Calculated properties

Crystal; Symmetry; Case; Theory; Remark; Result
Cl/Si(100)-(2×1) at 1 ML, one Cl on every dimer atom, with 6.8 per nm² of the Cl exchanged for F; -; one impact of a neutral 25 eV Ar atom, incident along the normal, on a line that passes 1.31 Å from Si 2.5 Å below the top and 0.63 Å from Si 3.8 Å below the top, slab at 0 K, depths below the host's highest atom, negative above it; r²SCAN molecular dynamics; one trajectory, not a mean; instantaneous separation r between the projectile and its nearest neighbour at 541.1 fs 2.59 Å
gas-phase dissociative ionization e⁻ + MgPhCl → MgPh⁺ + Cl + 2 e⁻; -; -; ωB97M-V//ωB97X-D3(BJ); not checked against measurements; thermodynamic threshold (T = 0 K) 11.42 eV
gaseous ScCl2(OtBu); -; name: (tert-butoxo)dichloroscandium; binary-encounter-Bethe (BEB) theory on Hartree-Fock orbitals with an ωB97M-V threshold; not checked against measurements; "total electron-impact ionization cross section at 12 eV 0.180 Å²; total electron-impact ionization cross section at 15 eV 2.05 Å²; total electron-impact ionization cross section at 20 eV 6.80 Å²; total electron-impact ionization cross section at 30 eV 13.6 Å²; total electron-impact ionization cross section at 50 eV 19.3 Å²; total electron-impact ionization cross section at 70 eV 20.7 Å²"
rhombohedral barium metatitanate; R3m; Zn_i; r²SCAN with HSE06 band edges; "a lower state may be missing; such peaks were too low in GaN"; photoluminescence peak energy for radiative recombination of a valence-band hole with the defect in charge state +1 2.89 eV
bare tetragonal SrTiO3(001), TiO2-ended; -; ordered monolayer of the carboxylic acid C19H38O2 (R-COOH → RCOO* + H*, R = octadecyl, H* on a surface anion); rev-vdW-DF2; this kind of calculation missed its lab check; molecular surface concentration (3.3 or 4.95, whichever has the lower energy per molecule) 3.30 molecules/nm²
α-aluminum(III) oxide; R-3c; nearest-neighbor Ca_Al–Zn_Al pair, charge -1, spin 1/2, about C1 symmetry, nucleus: O with 2 Al at 1.84 to 1.90 Å, 1 Zn at 2.04 Å and 1 Ca at 2.12 Å, 2.2 Å from the atom with the most spin; r²SCAN on HSE06 geometries; in a test radical the isotropic part was over 25% off the all-electron value; "a_iso(¹⁷O) -86.3 MHz; A_dip(¹⁷O) (A∥ = A_iso + 2A_dip) -65.3 MHz"
wurtzite gallium mononitride; -; nearest-neighbor B_Ga–Sn_Ga pair, charge +1, atom: Sn with 4 N at 2.04 to 2.08 Å, part of the defect; HSE06 ΔSCF on r²SCAN geometries; such values missed their lab check, which had only other elements; Sn 3d core-level binding energy shift relative to substitutional Sn on the Ga site in charge state +1 0.00 eV
unfunctionalized MgO(100); -; ordered monolayer of the amine C18H39N (R-NH2 → RNH2*, R = octadecyl), 3.25 molecules per nm², 2 per cell; BEEF-vdW on rev-vdW-DF2 geometries; not checked against measurements; average reaction energy per adsorbate (uncoated surface and gas as reference, negative = favourable) -1.62 eV
amorphous In-Ga-Zn oxide (In:Ga:Zn = 1:3:6); -; O atom (bonded to 2 Ga and 1 Zn at 1.82 to 2.02 Å), defect-free, quenched sample 8; r2SCAN meta-GGA; "such values missed their lab check; a learned potential made the glass"; "C_Q (e²qQ/h) of ¹⁷O 5.78 MHz; quadrupolar asymmetry parameter ηQ 0.55"
aqueous cleavage of the Si-Sb bond of SiH2(OH)-SbH2 (a cluster model of antimony-doped silicon) by HF with H3O⁺; -; 3 further explicit waters, etchant at 1 mol/L, its parts already together, associative path; ωB97M-V/C-PCM//B3LYP-D4; "this method missed its lab check; the change with temperature is unreliable"; common logarithm of the transition-state theory (TST) rate per bond per second with 1 molar pre-associated etchant at 80 °C -1.3
hexagonal titanium diboride (TiB2); P6/mmm; Os_Ti; RPBE on r²SCAN geometries; "not checked against measurements; may not be converged with the cell's size"; Os impurity formation energy, referenced to bulk Os and bulk Ti 4.30 eV
α-quartz silicon(IV) oxide; P3_221; nearest-neighbor Zr_Si–Li_i pair, in its lowest form at each charge; HSE06 hybrid DFT; not checked against measurements; relaxation volume in charge state 0 49.1 Å³